Calculated properties

Q: What does r²SCAN give for a neutral Y-on-In antisite in Y3Pd2In3 in P31m (24-atom cell)?
A: The density of states within about 0.4 eV of the Fermi level is 0.550 states/eV per atom.

Task: estimate the BEEF-vdW result for MnCoCuNi in Pmmm.
Answer: density of states within about 0.4 eV of the Fermi level 0.963 states/eV per atom, spin polarisation near the Fermi level -36.77 % and largest spin moment on one atom 3.372 μB

Task: estimate the vdW-DF-C09 result for Ti(i)^0 in TiPt4Se5Te5 in P3m1 (45-atom cell).
Answer: density of states within about 0.4 eV of the Fermi level 0.466 states/eV per atom, spin polarisation near the Fermi level 5.73 %, net spin moment of the cell 1.093 μB and largest spin moment on one atom 0.485 μB

Task: estimate the r2SCAN+rVV10 result for Al(Ga) (next to 4 Co and 4 Fe) in FeCo3Ga4 in P4/mmm (25% Al) (remark: doubtful: it relaxed to a cell whose proportions differ from the given one's by over 8%).
Answer: density of states within about 0.4 eV of the Fermi level 0.464 states/eV per atom, spin polarisation near the Fermi level -11.81 %, net spin moment of the cell 2.842 μB and largest spin moment on one atom 2.550 μB

Task: estimate the GGA-PBEsol result for MnPt2Ni5 in Pmmm.
Answer: density of states within about 0.4 eV of the Fermi level 1.439 states/eV per atom, spin polarisation near the Fermi level -18.40 % and largest spin moment on one atom 3.182 μB

Q: What does HSE give for Sr(i)^0 in Sr5Ag3 in Fmmm (32-atom cell)?
A: The density of states within about 0.4 eV of the Fermi level is 0.618 states/eV per atom.

Q: What does MS-PBEl give for a neutral Zr-on-W antisite in HfZrW2C4 in C2/m (32-atom cell)?
A: The density of states within about 0.4 eV of the Fermi level is 0.287 states/eV per atom.

Q: What does mBEEF give for In(Sc) (site 1 of 3) in Sc5Ti3N8 in R-3m (20% In)?
A: The density of states within about 0.4 eV of the Fermi level is 0.262 states/eV per atom.

Q: What does SOGGA give for V(Ag)^0 (7-fold site) in Sr7Pd2Ag2 in Imm2 (33-atom cell)?
A: The density of states within about 0.4 eV of the Fermi level is 0.631 states/eV per atom.

Q: What does r²SCAN give for Pb substituting for Mg (7-fold site) in Mg4PdZn2 in R-3m (1 in 16)?
A: The density of states within about 0.4 eV of the Fermi level is 0.317 states/eV per atom.

Task: estimate the optB88-vdW result for a neutral H interstitial in Ca2NbPt3Ge4 in P-4m2 (30-atom cell).
Answer: density of states within about 0.4 eV of the Fermi level 0.469 states/eV per atom

Q: What does r²SCAN give for Fe substituting for Au in A15 V3Au in Pm-3n (1 in 8)?
A: The density of states within about 0.4 eV of the Fermi level is 1.260 states/eV per atom.